Computed values

When Li1 S2 Sm1 in P63mc is calculated with vdW-DF-cx, the mean atomic volume is 21.1 Å^3/atom.

We ran GGA-PBE on Ca1 Li2 Pb1 in Fm-3m and found that its mean atomic volume is 21.9 Å^3/atom.